Simulation summary

PBEsol on HSE06 geometries gives Fe on Si's site in 4H-SiC (P63mc) (4H polytype, charge +2, spin 1, on the hexagonal site of Si, about C3v symmetry) (remark: may be spin-contaminated) a combined contribution of all carbon atoms to the net spin magnetisation of 0.00 electrons, a combined contribution of all iron atoms to the net spin magnetisation of 1.80 electrons and a combined contribution of all silicon atoms to the net spin magnetisation of 0.20 electrons.